With MACE-MPA-0 (machine-learned potential), we obtain for BInNP [Pmc2_1] a bulk modulus of 89 GPa.